Computed values

Ga$_2$PN (P$\bar{4}$m2) was studied in CHGNet 0.3.0 (machine-learned potential), where its formation energy referenced to the F$\bar{4}$3m phases of GaP and GaN equals 215.3 meV per atom.
A $\mathrm{Mo_{Mg}}$[0] center in MgMo$_4$Al (C2/m) (supercell size: 36 atoms) was studied in GGA-PBEsol, where its average nearest-neighbor outward relaxation at the defect site equals -0.044 Å and its maximum change in position of a host atom equals 0.138 Å.
The (0001) surface of rhombohedral Bi (R-3m) (3.9 Å film) was studied in GGA-PBEsol, where its ionization energy equals 4.7 eV.
the ordered Ge$_{0.25}$Si$_{0.75}$ (11$\bar{2}$0) surface (R3m) (H-terminated 5.9 Å slab) was studied in HSE06@PBE, where its calculated band-gap energy equals 2.2 eV.
Within GGA-PBEsol, PtAuSnGe$_7$ (P1) (remark: doubtful) is found to have a density of electronic states g(E) within roughly 0.4 eV on either side of the Fermi level of 0.358 states/eV per atom.
Within PBE+D3(BJ), a sheet of CuGaI4 (C2/m) (1 layer) is found to have an E$_f$ of -0.5 eV per atom.
cubic SrF2 (Fm-3m) was studied in GGA-PBEsol, where its calculated band-gap energy equals 6.9 eV.
the Ga$_2$AlNP$_2$ (010) surface (Cm) (film thickness 7.3 Å) was studied in GGA-PBE, where its surface energy equals 0.7 J/m².
A 2D sheet of SnGePI (Pmn2$_1$) (2-layer-thick film) was studied in HSE06@PBE (remark: doubtful: the k-points may have missed a band edge, or a crossing of bands), where its calculated band-gap energy equals 1.4 eV.
Within PET-OMat-S (machine-learned potential), the δ′-dititanium nitride (001) surface (film thickness 4.4 Å) is found to have a surface energy of 1.7 J/m².
Within RPBE, the antifluorite dimagnesium silicide (110) surface (film thickness 4.5 Å) is found to have an electron affinity (EA) of 3.1 eV.
Al$_6$P$_5$As (Pmm2) was studied in GGA-PBE, where its lattice parameter along the a axis equals 3.920 Å, its unit cell dimension b equals 11.77 Å, its lattice parameter c equals 5.536 Å, its ρ$_{calc}$ equals 2.547 g/cm³, its mean nearest-neighbor separation equals 2.391 Å and its mean interatomic distance between arsenic and its 4 nearest neighbouring atoms equals 2.456 Å.
A 2D sheet of SnGeSeTe (Pm) (1 ML) was studied in DFT-LDA (remark: doubtful), where its electron affinity (EA) equals 4.4 eV.
the B2 NiMn (110) surface (film thickness 10.1 Å) was studied in GGA-PBEsol, where its surface energy equals 2.0 J/m².
Within HSE, Ba2H6CoO6 (P21/c) (remark: doubtful) is found to have a calculated widest band gap in the vicinity of the Fermi level of 4.635 eV.
the WZ indium monophosphide (11$\bar{2}$0) surface (film thickness 10.4 Å) was studied in vdW-DF-cx (remark: doubtful: it includes the strain energy of another functional's geometry), where its surface energy equals 0.7 J/m². As measured, InP (F-43m) has a surface energy of 0.86 J/m² ((110) face, fracture surface energy).
Within GGA-PBE, the (001) surface of ScZn2 (I41/amd) (17.7 Å film) is found to have an electron work function of 3.5 eV.
the ReSTe (001) surface (F$\bar{4}$3m) (film thickness 15.1 Å) was studied in GGA-PBEsol, where its surface energy equals 0.6 J/m².
The (001) surface of MnFeO2 (I41/amd) (8.9 Å film) was studied in LDA (VWN), where its total magnetic moment per atom equals 2.1 μ_B/atom.
Within r2SCAN+D3(BJ), a sheet of H2ZnO2 (P-3m1) (3 layers) is found to have an ionization energy of 4.0 eV.
ordered AlAs$_{0.5}$Sb$_{0.5}$ (R3m) was studied in HSE03, where its calculated band-gap energy equals 1.0 eV.
Within HSEsol, a $\mathrm{Sn_{Ga}}$ center in Ag$_2$InGaTe$_4$ (I$\bar{4}$) (substitution level 1/5) (remark: doubtful) is found to have a net spin magnetic moment per cell of 0.998 μB.
Within GGA-PBEsol, the (10-10) surface of L11 NiCu (R-3m) (4.3 Å film) is found to have an electron work function of 4.9 eV.
A $\mathrm{Cd_{Au}}$ center (next to 4 Bi and 8 Pd) in Pd$_6$Au$_3$In$_2$Bi (Fmmm) (substitution level 1/6) was studied in GGA-PBE (remark: doubtful: it includes the strain energy of another functional's geometry), where its energy of substitution equals -0.3 eV.
Within GGA-PBEsol, the Ni$_2$MnGa (100) surface (I4/mmm) (film thickness 5.6 Å) is found to have a total magnetic moment per atom of 1.1 μ_B/atom.
Within GGA-PBEsol, the epsilon-FeSi-type nickel monosilicide (001) surface (film thickness 6.7 Å) is found to have a surface energy of 1.1 J/m².
Ag$_4$SO (P$\bar{4}$3m) was studied in GGA-PBE, where its E$_f$ equals -0.1 eV per atom.
the wurtzite silver monobromide (11$\bar{2}$0) surface (P6$_3$mc) (film thickness 17.4 Å) was studied in PET-MAD-S 1.6 (machine-learned potential), where its surface energy equals 0.1 J/m².
Within DFT-LDA, the hexagonal close-packed lanthanum metal (0001) surface (film thickness 8.9 Å) is found to have a surface energy of 0.9 J/m².
Within GGA-PBEsol, the (110) surface of SnGeSb2 (I-42d) (5.7 Å film) is found to have an electron work function of 4.4 eV.
Zr$_4$NbC$_3$N$_2$ (Imm2) was studied in PET-MAD-S 1.6 (machine-learned potential), where its θ$_D$ from elastic constants equals 676.5 K.
Within revPBE, NaLiVBiO6 (R3) is found to have a frequency of the highest optical mode at Γ in the computed cell of 726.2 cm^-1 and a formation energy referenced to the R3 phases of Li$_2$VBiO$_6$ and Na$_2$VBiO$_6$ of -2.088 meV per atom.